Calculated properties

compound  case  theory  remark  common logarithm of the fraction of sites occupied by the intact molecule at equilibrium at 250 °C, disregarding reactions
amorphous SiO2 with 4.1×10¹⁴ OH/cm²  tricarbonyl(2,3-dimethylbutadiene)ruthenium adsorbed on a full inhibitor layer of (dimethylamino)trimethylsilane (bound by SiMe3(NMe2) + H* → SiC3H9* + C2H7N; 2.8 per nm²), supercell area 1.45 nm², p_gas = 10 Pa  transition-state theory on optB88-vdW//r2SCAN+rVV10  not checked against measurements; one patch of a glass that a learned potential made; the slab has a lower form; with estimated vibrations  -7.9